First-principles data

monoclinic H₃GaNF₃ (space group C2, monoclinic), Al incorporated on the Ga sublattice, 1-in-6 replacement by r2SCAN+D4 -> substitution energy -3.53 eV
monoclinic CsHPtF₆ (space group C2, monoclinic), Fe incorporated on the Pt sublattice, 1-in-4 replacement by HISS -> computed highest occupied to lowest unoccupied eigenvalue gap 2.333 eV, cell spin magnetic moment 4 μ_B, max. atomic spin moment ms 3.295 μ_B
TiCoGe2 (space group P4/nmm) by LDA (remark: doubtful: it includes the strain energy of another functional's geometry) -> formation enthalpy -0.52 eV/atom
monoclinic CsRb₃Cd₂Sn₂ (space group Pm, monoclinic), neutral Sn-site vacancy (8-fold site), cell size N_atoms = 32 by vdW-DF-C09 (remark: doubtful) -> cell spin magnetic moment 0.000 μ_B
Hf3NbCN2 (space group Imm2), neutral Nb vacancy, 35-atom cell, from the pure elements by PET-OMAD-S (machine-learned potential) -> E_form 4.01 eV
trigonal Cs₂SiH₆ (space group P3̄m1, trigonal), (112̄0)-oriented surface, t_film = 11.5 Å by HSE -> electron affinity χ 1.57 eV
cubic ZrCu₂Zn (space group Fm3̄m, cubic) by HSE (remark: doubtful: it includes the strain energy of another functional's geometry) -> formation enthalpy -0.23 eV/atom
orthorhombic InAl₃PAs₃ (space group Pmm2, orthorhombic), neutral P-on-In antisite, vs. pure elements, 32 atoms/cell by PET-MAD-S 1.6+D3(BJ) (machine-learned potential) -> E_form 2.24 eV